Calculated properties

[r2SCAN] HgScPuO6 (P-31c): basal-plane hole effective mass = 3.1 m_e, hole effective mass along c = 2.4 m_e
[r2SCAN] Ba₂Zn₅Ge (Cmcm, no. 63): wavelength at the reflectance minimum = 440 nm, reflectivity at the dip = 49 %
[r2SCAN] NbPd12Cu3 (P4/mmm): hyperbolic window width = 0.00 eV, average interband ε₂ between 800 and 2500 nm = 71
[r2SCAN] La₃Ag (Imm2, no. 44): second-order elastic constant C11 = 53.5 GPa, second-order elastic constant C12 = 18.7 GPa, second-order elastic constant C13 = 27.5 GPa, second-order elastic constant C22 = 50.5 GPa, second-order elastic constant C23 = 32.0 GPa, second-order elastic constant C33 = 51.5 GPa
[r2SCAN+rVV10] Rb₅Au₃O₂ (Pbam, no. 55): formation energy per atom = -0.79 eV per atom
[r2SCAN+rVV10] C₁₃H₁₁BrN₂O₃S (P2₁, no. 4): energy separation ΔE to the next valence band = 0.00 eV
[r2SCAN+rVV10] CsZn₂PuBr₈ (R3̄, no. 148): ΔE_hull = 36 meV/atom, atomization energy per atom = 3.13 eV per atom, crystal density = 4.90 g/cm^3, DFT+SOC formation energy = -1.472 eV per atom
[r2SCAN] KScNpCl6 (C2/c), 237Np Mössbauer spectrum: Np isomer shift δ (vs. NpAl₂) = 35 mm/s
[r2SCAN] Mg3ZnAl (C2/m): hyperbolic window width = 0.00 eV, average interband ε₂ between 800 and 2500 nm = 57
[r2SCAN] LaCo₅P₂ (Immm, no. 71): mean Bader basin volume V_Bader of La = 18.7 Å^3, mean Bader basin volume V_Bader of Co = 11.7 Å^3, mean Bader basin volume V_Bader of P = 14.0 Å^3
[r2SCAN+SOC] PbBiO₂I (lead bismuth oxyiodide) (I4mm, no. 107): valence-band spin splitting Δv = 23 meV, conduction-electron spin splitting = 410 meV, linear spin-splitting coefficient of the conduction band = 2.0 eV Å
[r2SCAN] PdAu₅Zn₄ (P4/mmm, no. 123): plasma energy = 7.89 eV, root-mean-square Fermi velocity = 11.6 ×10⁵ m/s, electrical resistivity times electron MFP = 9.56 ×10⁻¹⁶ Ω m², minimum plasma frequency = 7.43 eV, maximum plasma energy ħω_p = 8.10 eV, resistivity × MFP along the best axis = 8.87 ×10⁻¹⁶ Ω m²